DFT-PBEsol gives Ca2SiGeO6 [Pmc21] a formation enthalpy of -2.68 eV atom⁻¹.
rVV10 predicts that Bi2Ga2STe5 [No. 160] has a formation enthalpy of -0.19 eV atom⁻¹.
r2SCAN+SOC gives Mo5W3 [No. 69] a formation enthalpy of 0.01 eV atom⁻¹.
DFT-r2SCAN predicts that MgZrZn2 [P4/mmm] has a formation enthalpy of -0.22 eV atom⁻¹.
DFT-r2SCAN predicts that InN2Sc [No. 12] has a formation enthalpy of -1.04 eV atom⁻¹.
DFT-r2SCAN predicts that CdHgTe4Zn2 [No. 8] has a formation enthalpy of -0.46 eV atom⁻¹.
DFT-HSE06 gives CuGa2Rh [No. 119] a formation enthalpy of -0.53 eV atom⁻¹.
PET-OMat-S (machine-learned potential) gives V5Fe2Ru [Cmmm] a formation enthalpy of -0.20 eV atom⁻¹.
DFT-HSE06 predicts that Ag2Pd3Sn2 [No. 160] has a formation enthalpy of -0.45 eV atom⁻¹.
r2SCAN+D3(BJ)-ATM predicts that KLiGeF6 [P312] has a formation enthalpy of -3.00 eV atom⁻¹.
DFT-r2SCAN predicts that CGa2S [No. 122] has a formation enthalpy of -0.31 eV atom⁻¹.
DFT (LDA) gives CuIrW2 [No. 139] a formation enthalpy of 0.13 eV atom⁻¹.